Formula; Symmetry; Method; Mean on site force constant (Sr) [N/m]; Mean on site force constant (Fe) [N/m]; Mean on site force constant (Sc) [N/m]; Mean on site force constant (O) [N/m]
Sr3FeScO6; R-3c; r²SCAN+U; 127; 261; 258; 144